W2NbTiN4 (Amm2), C_N center (next to 2 Nb, 1 Ti and 3 W), on 1 of 12 sublattice sites
functional: PBEsol+DMFT
maximum dynamically screened moment of a d shell in the paramagnetic state: 0.077 Bohr magnetons
highest instantaneous on-site magnetic moment of the d electrons: 1.587 Bohr magnetons

PdNiSb (F-43m)
functional: PBEsol+DMFT
maximum dynamically screened moment of a d shell in the paramagnetic state: 0.074 Bohr magnetons
highest instantaneous on-site magnetic moment of the d electrons: 0.967 Bohr magnetons
m*/m_band: 1.267

Mg3Ni2Sr (P6/mmm)
functional: PBEsol+DMFT
maximum dynamically screened moment of a d shell in the paramagnetic state: 0.047 Bohr magnetons
highest instantaneous on-site magnetic moment of the d electrons: 0.840 Bohr magnetons
m*/m_band: 1.126

NbLaPO (P4/nmm), (100) slab, 6.0 Å thick film
functional: PBEsol+DMFT
maximum dynamically screened moment of a d shell in the paramagnetic state: 0.474 Bohr magnetons
highest instantaneous on-site magnetic moment of the d electrons: 1.772 Bohr magnetons
m*/m_band: 1.287

ramsdellite-type titanium dioxide, P_Ti center, on 1 of 8 sublattice sites
functional: PBEsol+DMFT
maximum dynamically screened moment of a d shell in the paramagnetic state: 0.896 Bohr magnetons
highest instantaneous on-site magnetic moment of the d electrons: 1.390 Bohr magnetons

SrCuCo2F8 (Cmmm)
functional: PBEsol+DMFT
maximum dynamically screened moment of a d shell in the paramagnetic state: 2.936 Bohr magnetons
highest instantaneous on-site magnetic moment of the d electrons: 2.947 Bohr magnetons

CoAl12 (Im-3)
functional: PBEsol+DMFT
maximum dynamically screened moment of a d shell in the paramagnetic state: 0.124 Bohr magnetons
highest instantaneous on-site magnetic moment of the d electrons: 1.375 Bohr magnetons
m*/m_band: 1.070

WMnCu6Se8 (P-4m2)
functional: PBEsol+DMFT
maximum dynamically screened moment of a d shell in the paramagnetic state: 3.744 Bohr magnetons
highest instantaneous on-site magnetic moment of the d electrons: 3.942 Bohr magnetons

V12AsP3 (Fm-3)
functional: PBEsol+DMFT
maximum dynamically screened moment of a d shell in the paramagnetic state: 0.139 Bohr magnetons
highest instantaneous on-site magnetic moment of the d electrons: 1.839 Bohr magnetons
m*/m_band: 1.242

AlFe8Nb2Ta (P3m1), neutral V_Nb center (next to 3 Al, 12 Fe and 1 Ta), supercell size: 36 atoms
functional: PBEsol+DMFT
maximum dynamically screened moment of a d shell in the paramagnetic state: 1.048 Bohr magnetons
highest instantaneous on-site magnetic moment of the d electrons: 2.076 Bohr magnetons

ZnNi4 (R-3m), (10-11) slab, 6.5 Å thick film
functional: PBEsol+DMFT
maximum dynamically screened moment of a d shell in the paramagnetic state: 0.706 Bohr magnetons
highest instantaneous on-site magnetic moment of the d electrons: 1.038 Bohr magnetons
m*/m_band: 2.873

Zr6VSb2 (P31m), Si substituting for Sb, 1 in 6
functional: PBEsol+DMFT
maximum dynamically screened moment of a d shell in the paramagnetic state: 0.260 Bohr magnetons
highest instantaneous on-site magnetic moment of the d electrons: 1.925 Bohr magnetons

NiPt2Co (I4/mmm)
functional: PBEsol+DMFT
maximum dynamically screened moment of a d shell in the paramagnetic state: 1.528 Bohr magnetons
highest instantaneous on-site magnetic moment of the d electrons: 1.893 Bohr magnetons
m*/m_band: 2.775

W6V2CN7 (P3m1)
functional: PBEsol+DMFT
maximum dynamically screened moment of a d shell in the paramagnetic state: 0.170 Bohr magnetons
highest instantaneous on-site magnetic moment of the d electrons: 1.728 Bohr magnetons

Ti6NO (R-3)
functional: PBEsol+DMFT
maximum dynamically screened moment of a d shell in the paramagnetic state: 0.092 Bohr magnetons
highest instantaneous on-site magnetic moment of the d electrons: 1.613 Bohr magnetons

TaMo2TiS8 (P-6m2), Se_S center (site 1 of 4), 12.5% Se doping
functional: PBEsol+DMFT
maximum dynamically screened moment of a d shell in the paramagnetic state: 0.051 Bohr magnetons
highest instantaneous on-site magnetic moment of the d electrons: 1.743 Bohr magnetons

HfZr2TiN4 (P3m1), Sc substituting for Zr (site 2 of 2), 1 in 8
functional: PBEsol+DMFT
maximum dynamically screened moment of a d shell in the paramagnetic state: 0.088 Bohr magnetons
highest instantaneous on-site magnetic moment of the d electrons: 1.394 Bohr magnetons

Ag2Au9Mn (P4/mmm), neutral Au_Ag center, supercell size: 24 atoms
functional: PBEsol+DMFT
remark: not the ground state
maximum dynamically screened moment of a d shell in the paramagnetic state: 4.051 Bohr magnetons
highest instantaneous on-site magnetic moment of the d electrons: 4.122 Bohr magnetons

V2NbZrGe2 (P4mm), Cr_Nb center, on 1 of 4 sublattice sites
functional: PBEsol+DMFT
maximum dynamically screened moment of a d shell in the paramagnetic state: 3.018 Bohr magnetons
highest instantaneous on-site magnetic moment of the d electrons: 3.439 Bohr magnetons

MnCs2F2Cl4 (I4/mmm)
functional: PBEsol+DMFT
maximum dynamically screened moment of a d shell in the paramagnetic state: 3.143 Bohr magnetons
highest instantaneous on-site magnetic moment of the d electrons: 3.333 Bohr magnetons

CrPt2Ni (I-4m2)
functional: PBEsol+DMFT
maximum dynamically screened moment of a d shell in the paramagnetic state: 2.483 Bohr magnetons
highest instantaneous on-site magnetic moment of the d electrons: 3.066 Bohr magnetons

Mg3RhPt2In3 (P-62m)
functional: PBEsol+DMFT
maximum dynamically screened moment of a d shell in the paramagnetic state: 0.081 Bohr magnetons
highest instantaneous on-site magnetic moment of the d electrons: 1.099 Bohr magnetons
m*/m_band: 1.027

NbMo (Fd-3m)
functional: PBEsol+DMFT
maximum dynamically screened moment of a d shell in the paramagnetic state: 0.088 Bohr magnetons
highest instantaneous on-site magnetic moment of the d electrons: 1.765 Bohr magnetons
m*/m_band: 1.096

3R-copper aluminum oxide, Pd_Cu center, on 1 of 16 sublattice sites
functional: PBEsol+DMFT
maximum dynamically screened moment of a d shell in the paramagnetic state: 0.438 Bohr magnetons
highest instantaneous on-site magnetic moment of the d electrons: 0.815 Bohr magnetons